crystal	symmetry	case	theory	remark	formation energy E_f [eV]
Mg5CuZn4	P4/mmm	neutral O interstitial, 40-atom cell, from the pure elements	MACE-MPA-0 (machine-learned potential)	-	-3.54
La3Pt8Zn	Cm	Pt(La)^0 center (next to 1 La, 12 Pt and 3 Zn), vs. pure elements, 36 atoms/cell	PET-OMAD-S (machine-learned potential)	-	3.15
Ba3ScFe2O9	P-3m1	V(Ba)^0 center (site 1 of 2), vs. pure elements, 30 atoms/cell	r2SCAN+rVV10	doubtful: the cell isn't fully relaxed	9.66
Ag2SnSiTe4	Fmm2	Sn(i)^0 center, vs. pure elements, 32 atoms/cell	DFT-PBEsol	-	0.54
NaLi2BiBr6	R3	Bi(i)^0 center, vs. pure elements, 40 atoms/cell	LAK	doubtful: it includes the strain energy of another functional's geometry	2.54
SnGeS2Se2	P3m1	Se(S)^0 center (next to 3 Ge), vs. pure elements, 24 atoms/cell	HSE06+D3(BJ)	doubtful: it includes the strain energy of another functional's geometry	0.05
MgAu5As	P4/mmm	V(Au)^0 center (10-fold site), vs. pure elements, 28 atoms/cell	DFT (r2SCAN)	-	0.35
Au2Cu	P-62m	N(i)^0 center, 27-site supercell, μ_Au at the Au-rich limit	DFT-PBEsol	-	2.79
SrAl2Te4	Cccm	Al(Te)^0 center (site 2 of 2), vs. pure elements, 28 atoms/cell	MACE-MPA-0 (machine-learned potential)	-	3.15
TaTe2H	R3m	V(H)^0 center, vs. pure elements, 28 atoms/cell	rVV10	-	0.51
Ga7As5Sb2	Imm2	V(As)^0 center (site 1 of 3), vs. pure elements, 28 atoms/cell	MS1	doubtful: it includes the strain energy of another functional's geometry	3.08
Pt7Sn	Fm-3m	Pt(Sn)^0 center, 32-site supercell, μ_Pt at the Pt-rich limit	DFT-PBEsol	doubtful	0.26
ScHfGa6	P4/mmm	Sc(Ga)^0 center (next to 8 Ga and 4 Hf), vs. pure elements, 32 atoms/cell	SevenNet-l3i5 (machine-learned potential)	-	-0.34
LaAuIn5	P4/mmm	La(In)^0 center (12-fold site), vs. pure elements, 28 atoms/cell	hybrid DFT (HSE06)	doubtful: it includes the strain energy of another functional's geometry	-0.04
W2Sn2S7Se	Cm	Sn(W)^0 center, vs. pure elements, 36 atoms/cell	hybrid DFT (HSE06)	doubtful: it includes the strain energy of another functional's geometry	0.30
CrCoAl5	P4/mmm	V(Al)^0 center (12-fold site), vs. pure elements, 28 atoms/cell	DFT-PBEsol	-	1.25
HMnCl3	P-1	V(Cl)^0 center (site 1 of 3), vs. pure elements, 30 atoms/cell	MACE-MPA-0 (machine-learned potential)	not the ground state; doubtful: it includes the strain energy of another functional's geometry	1.97
shandite Co3Sn2Se2	R-3m	neutral Co-on-Se antisite, 28-atom cell, from the pure elements	r2SCAN+rVV10	doubtful: it includes the strain energy of another functional's geometry	2.73
Y3TaPt12	P4/mmm	V(Y)^0 center (site 2 of 2), vs. pure elements, 32 atoms/cell	DFT (r2SCAN)	-	5.63
TiSn2PtSe8	P2/m	Pt(Se)^0 center (next to 2 Sn and 1 Ti), vs. pure elements, 24 atoms/cell	PET-OMat-S (machine-learned potential)	doubtful: it includes the strain energy of another functional's geometry	0.73
H8CdC4N6S4	P-1	S(i)^0 center, vs. pure elements, 46 atoms/cell	PET-OMat-S+D3(BJ) (machine-learned potential)	-	1.08
Zr2InAl	P4/mmm	Al(In)^0 center, vs. pure elements, 32 atoms/cell	DFT-PBEsol	-	0.02
Ba2MgAu4Zn3	P-4m2	neutral Au vacancy (site 3 of 3), 30-atom cell, from the pure elements	hybrid DFT (HSE06)	doubtful: it includes the strain energy of another functional's geometry	1.56
Ti5Ta5W2	C2/m	Ta(Ti)^0 center (next to 6 Ta, 4 Ti and 4 W), vs. pure elements, 36 atoms/cell	DFT (r2SCAN)	-	-0.13
W2Ru3Ir3	P-6m2	neutral Ir vacancy, 24-atom cell, from the pure elements	DFT (r2SCAN)	-	3.66
ScPd5In2	I4/mmm	N(i)^0 center, vs. pure elements, 32 atoms/cell	PET-MAD-S 1.6 (machine-learned potential)	-	0.64
HfZrTaSi6	P2	Hf(Ta)^0 center, vs. pure elements, 36 atoms/cell	DFT (LDA)	doubtful: it includes the strain energy of another functional's geometry	-0.18
MgCO3	P321	neutral C interstitial, 45-atom cell, from the pure elements	MACE-MPA-0 (machine-learned potential)	doubtful: the cell isn't fully relaxed	4.73
LuAg4	C2/m	V(Lu)^0 center, 30-site supercell, μ_Ag at the Ag-rich limit	DFT-PBEsol	-	1.44
MgZr3	P4/mmm	Mg(Zr)^0 center (next to 12 Zr), 36-site supercell, μ_Mg at the Mg-rich limit	DFT-PBEsol	-	0.25
HgZn2S2Se	P3m1	Zn(Hg)^0 center (next to 1 S and 3 Se), vs. pure elements, 36 atoms/cell	DFT (r2SCAN)	-	-1.62
Ti5Si3N	P63/mcm	N(Si)^0 center, vs. pure elements, 36 atoms/cell	r2SCAN+D3(BJ)-ATM	-	1.10